PBEsol gives CoNi5Rh4 (C2/m) a compression modulus of 242 GPa.
r2SCAN predicts that a neutral missing Al atom (site 2 of 4) in Al8HfSc3 (Cm) (periodic cell with 36 atoms) has an average outward displacement of the defect's nearest neighbors of -0.080 angstrom and a largest atomic shift in the host crystal of 0.089 angstrom.
r2SCAN predicts that Ga incorporated on the Pt sublattice (site 2 of 3) in tetragonal AlPt3 (P4/mbm) (substitution level 1/24) has an energy of substitution of -0.73 eV.
r2SCAN gives a neutral missing Hf atom in HfSi2Ta2 (P4/mbm) (30-atom cell, μi = μi(pure element)) a formation energy of 3.64 eV.